Simulation summary

Q: What does HSE06 give for a ruthenium dopant on a tin site in tetragonal rutile tin dioxide (charge 0, spin 1, about D2h symmetry, nucleus: Ru with 6 O at 1.98 to 2.01 Å, part of the defect and with the most spin) (remark: transition-metal guests' couplings missed their lab check; the orbital term is left out, and may be large)?
A: The ¹⁰¹Ru Fermi-contact hyperfine parameter is 80.0 MHz and the ¹⁰¹Ru uniaxial hyperfine parameter (A∥ − A$_{iso}$)/2 is -19.2 MHz.